First-principles data

Calculations on an In atom (neighbours O at 2.02, 2.06, 2.08 and 2.09 Å; nearest metal Ga at 3.24 Å) in amorphous In-Ga-Zn oxide (In:Ga:Zn = 4:1:1) (defect-free, quenched sample 4) with HSE06 ΔSCF on r²SCAN geometries (remark: not checked against measurements; a learned potential made the glass) yield an In 3d chemical shift in binding energy, referenced to the average of all In sites in the defect-free film of 0.40 eV.
With LAK ΔSCF on r²SCAN geometries, we obtain for an In atom (with a share of the trapped electrons; neighbours O at 2.16, 2.17, 2.19, 2.20 and 2.61 Å; nearest metal In at 2.96 Å; 3.96 Å from the defect) at an O vacancy holding one H (charge -1; as H on metal; the missing O was bonded to 1 In, 1 Ga and 2 Zn; nearest metals Zn at 1.9 Å, Zn at 1.9 Å, In at 2.5 Å, Ga at 2.9 Å and In at 3.4 Å) in a-InGaZnO (In:Ga:Zn = 1:1:2) (remark: not checked against measurements; a learned potential made the glass; it may ionize in a larger cell; metals trap two of the electrons, and in HSE06 such forms are almost never as stable as charge +1; includes a lasting rearrangement of the glass; without the cell's charged background, about 0.2 eV higher per unit of positive charge) an In 3d chemical shift in binding energy, referenced to the average of all In sites in the defect-free film of -0.01 eV.